First-principles data

boron-doped amorphous silica (4 B per 15 Si, Si30B8O72 supercell), reaction Si-O + H2 → Si-H + H-O of one molecule with one Si-O bond, lowest located in a site search for this bond type by r²SCAN+rVV10 (remark: barely checked against measurements; the glass is a bond-switching model; probably about 0.2 eV too low, to judge by coupled cluster on molecules) => transition-state energy (relative to the free gas and the empty glass) 2.11 eV
germanium (100)-(2×1) with a single hydrogen on each dimer atom, etch step (*Ge)GeBr3 + Br(g) → *Ge• + GeBr4(g) (Br• breaking the last Ge-Ge back bond; once the site has reacted with 2 HBr), 1.28 nm² supercell by HSE06-D3(BJ)//r²SCAN+rVV10 (remark: this method missed its lab check on barriers; a barrierless path may exist; its electronic state is in doubt; semilocal DFT tends to lower or remove radicals' barriers; without the halogen atom's spin-orbit coupling) => transition-state energy (relative to the separated reactants) -0.36 eV
p-OSG (SiCOH) with 2 CH3 per 3 Si (cell composition Si27C18O45H54), reaction Si-O + CH3OH → Si-OCH3 + H-O of one molecule with one Si-O bond, lowest located in a site search for this bond type by PBE0-D3(BJ) on r²SCAN+rVV10 geometries (remark: barely checked against measurements; the glass is a bond-switching model; probably about 0.2 eV too low, to judge by coupled cluster on molecules) => transition-state energy (relative to the free gas and the empty glass) 0.84 eV
TeO2 with an amorphous structure, reaction Te-O + NH3 → Te-NH2 + H-O of one molecule with one Te-O bond, at one 1.84 Å bond picked for a low transition state, with the attacked Te bonded to 4 O, and the leaving O to 1 Te by r²SCAN on r²SCAN+rVV10 geometries (remark: barely checked against measurements; a learned potential made the glass; probably about 0.2 eV too low, to judge by coupled cluster on molecules; the attacked bond doesn't fully break) => transition-state energy (relative to the free gas and the empty glass) 1.24 eV, activation barrier (from the molecule's lowest state beside the bond) 0.83 eV
amorphous CaMgSi2O6, reaction Si-O + NH3 → Si-NH2 + H-O of one molecule with one Si-O bond, at one 1.62 Å bond picked for a low transition state, with the attacked Si bonded to 4 O, and the leaving O to 1 Si, 2 Mg and 1 Ca at angles of 77°, 96° and 147° to the bond by rev-vdW-DF2 on r²SCAN+rVV10 geometries (remark: barely checked against measurements; a learned potential made the glass; other bonds change too; probably about 0.2 eV too low, to judge by coupled cluster on molecules; the search is unsure in glasses with a metal; the highest of 3 saddles; the attacked bond doesn't fully break) => transition-state energy (relative to the free gas and the empty glass) 1.27 eV
HfSiO4 with an amorphous structure, reaction Hf-O + H2S → Hf-SH + H-O of one molecule with one Hf-O bond, arithmetic mean across 3 typical bonds by PBE0-D3(BJ) on r²SCAN+rVV10 geometries (remark: barely checked against measurements; a learned potential made the glass; probably about 0.2 eV too low, to judge by coupled cluster on molecules; the search is unsure in glasses with a metal; many such bonds gave no path; at some sites the attacked bond doesn't fully break; at some sites it includes a lasting rearrangement of the glass) => transition-state energy (relative to the free gas and the empty glass) 1.49 eV
amorphous SiOCN network in which 11% of the atoms are hydrogen (simulation cell Si40O40N18C10H14), reaction Si-N + HBr → Si-Br + H-N of one molecule with one Si-N bond, for a single 1.69 Å bond selected for its low transition-state energy, attacked Si coordinated by 2 O and 2 N, leaving N by 1 H and 2 Si at 117° and 135° to that bond by r²SCAN+rVV10 (remark: barely checked against measurements; the glass is a bond-switching model; probably about 0.2 eV too low, to judge by coupled cluster on molecules; the highest of 2 saddles; the attacked bond doesn't fully break) => transition-state energy (relative to the free gas and the empty glass) 0.05 eV, activation barrier (from the molecule's lowest state beside the bond) 0.52 eV
H-free amorphous silicon oxycarbide with 9 at.% C (Si42C10O64 model), reaction Si-C + H2S → Si-SH + H-C of one molecule with one Si-C bond, for one 1.94 Å bond picked to give a low-energy transition state, where C bonded to 4 Si (at 106°, 110° and 114° to the bond) is displaced from Si bonded to 3 O and 1 C by rev-vdW-DF2 on r²SCAN+rVV10 geometries (remark: barely checked against measurements; the glass is a bond-switching model; probably about 0.2 eV too low, to judge by coupled cluster on molecules) => transition-state energy (relative to the free gas and the empty glass) 1.79 eV, activation barrier (from the molecule's lowest state beside the bond) 2.28 eV
amorphous Si2N2O with 1.7 NH2, 3.4 OH and 3.4 NH per nm², etch step (*O)SiF3 + HCl(g) → *OH + SiClF3(g) (HCl breaking the last Si-O back bond; once the site has reacted with 2 HF; the site also has a dative bond to *NH2), at the Si that starts bonded to F at 1.64, F at 1.64, F at 1.67, N at 1.75 and O at 1.77 Å, whose 1.77 Å bond breaks, 1.18 nm² cell by r²SCAN+rVV10 (remark: this method missed its lab check on barriers; a higher saddle may lie on the way; its edge-sharing tetrahedra may be unusually reactive; one patch of a glass that a learned potential made; one site of one small amorphous model; the reference surface relaxed to a lower form; the surface is metastable, as it has a lower form) => transition-state energy (relative to the separated reactants) 2.25 eV
OSG (SiCOH) with a Si-CH2-Si to Si-O-Si ratio of 1:3 (Si32C16O48H32 cell), reaction Si-C + HBr → Si-Br + H-C of one molecule with one Si-C bond, one bond chosen as representative, 1.84 Å long, coordination 3 O + 1 C at the attacked Si and 2 H + 2 Si at the leaving C, angles to the bond at that C 110°, 110°, 110° by PBE0-D3(BJ) on r²SCAN+rVV10 geometries (remark: barely checked against measurements; the glass is a bond-switching model; probably about 0.2 eV too low, to judge by coupled cluster on molecules) => transition-state energy (relative to the free gas and the empty glass) 1.78 eV, activation barrier (from the molecule's lowest state beside the bond) 2.33 eV
fluorinated Y2O3(111) surface of the bixbyite phase at a F coverage of 3.1 nm⁻², ligand transfer F* + TiCl4 → Cl* + TiFCl3, which hands Cl to a top Y atom (originally bonded to 3 O and 3 F), 1.94 nm² supercell by rev-vdW-DF2//r²SCAN+rVV10 (remark: r2SCAN+rVV10 missed its lab check on barriers; the products lie above the transition state; the saddle covers only part of the step) => transition-state energy (relative to the separated reactants) -1.08 eV
amorphous Si4O5N2, reaction Si-O + HBr → Si-Br + H-O of one molecule with one Si-O bond, lowest found in a search over such bonds by PBE0-D3(BJ) on r²SCAN+rVV10 geometries (remark: barely checked against measurements; a learned potential made the glass; probably about 0.2 eV too low, to judge by coupled cluster on molecules) => transition-state energy (relative to the free gas and the empty glass) -0.09 eV
amorphous SiO_x (x = 1.5) in a supercell of composition Si44O66, reaction Si-O + HCl → Si-Cl + H-O of one molecule with one Si-O bond, single 1.66 Å Si-O bond singled out for a low TS, attacked Si center bearing 2 O and 2 Si, outgoing O attached to 2 Si with its other bond 145° from the one that breaks by r²SCAN on r²SCAN+rVV10 geometries (remark: barely checked against measurements; the glass is a bond-switching model; probably about 0.2 eV too low, to judge by coupled cluster on molecules) => transition-state energy (relative to the free gas and the empty glass) 0.51 eV, activation barrier (from the molecule's lowest state beside the bond) 0.65 eV
a-BN with sp² hybridization, reaction B-N + HCl → B-Cl + H-N of one molecule with one B-N bond, lowest located in a site search for this bond type by rev-vdW-DF2 on r²SCAN+rVV10 geometries (remark: barely checked against measurements; the glass is a bond-switching model; probably about 0.2 eV too low, to judge by coupled cluster on molecules; the molecule may have easier ways to react) => transition-state energy (relative to the free gas and the empty glass) -0.49 eV
HfAl2O5 with an amorphous structure, reaction Al-O + H2 → Al-H + H-O of one molecule with one Al-O bond, one site chosen for a low-lying TS, d(Al–O) = 1.66 Å, ∠Al–O–Al = 139°, 4 O on the attacked Al, 2 Al on the leaving O by rev-vdW-DF2 on r²SCAN+rVV10 geometries (remark: barely checked against measurements; a learned potential made the glass; other bonds change too; probably about 0.2 eV too low, to judge by coupled cluster on molecules; the search is unsure in glasses with a metal; the attacked bond doesn't fully break) => transition-state energy (relative to the free gas and the empty glass) 1.40 eV, activation barrier (from the molecule's lowest state beside the bond) 0.81 eV
Si28B6P4O75 model of BPSG with three B and two P for every 14 Si, reaction P=O + HCl → P(Cl)-OH of one molecule with one P=O bond, at one 1.45 Å P=O bond of the attacked PO4 unit, selected for low transition-state energy, the doubly bonded O bound to 1 P by r²SCAN+rVV10 (remark: barely checked against measurements; the glass is a bond-switching model; probably about 0.2 eV too low, to judge by coupled cluster on molecules; the highest of 2 saddles) => transition-state energy (relative to the free gas and the empty glass) 0.48 eV, activation barrier (from the molecule's lowest state beside the bond) 0.99 eV